Calculated properties

Task: estimate the r2SCAN on r2SCAN+rVV10 geometries result for a surface O atom (bonded to 2 H and 2 La; donating 2 H bonds to O; 0.3 Å above the adsorbate-free surface's top heavy atom) beside intact adsorbed hexafluoroacetylacetone (enol) on hydroxylated hexagonal La2O3(0001), with 10.0 OH per nm² (coverage 0.83 per nm²) (remark: one of several forms of this termination; the surface is metastable, as it has a lower form; a bond of the surface opens; a little less sure, as it converged slowly).
Answer: Bader charge of O with the core hole (hole charge included) -0.88 e

Task: estimate the transition-state theory on r2SCAN+rVV10 result for the reaction As-Se + NH3 → As-NH2 + H-Se of one molecule with one As-Se bond in As2Se3 (amorphous) (at one 2.5 Å bond picked as typical, with the attacked As bonded to 3 Se, and the leaving Se to 2 As at an angle of 88° to the bond) (remark: not checked against measurements; a learned potential made the glass; the attacked bond doesn't fully break; no tunnelling or back reaction).
Answer: log10 of the attempt frequency in s⁻¹ at 25 °C, including the zero-point energy factor 15.0, log10 rate coefficient (s⁻¹, molecule already at the bond, 400 °C) 4.1, reaction rate per bond at 400 °C in equilibrium with a gas reservoir at 1 bar (log10 of the value in s⁻¹) -3.9, log10 of the attempt frequency in s⁻¹ at 400 °C, including the zero-point energy factor 13.4, log10 rate coefficient (s⁻¹, molecule already at the bond, 900 °C) 7.6 and reaction rate per bond at 900 °C in equilibrium with a gas reservoir at 1 bar (log10 of the value in s⁻¹) 0.1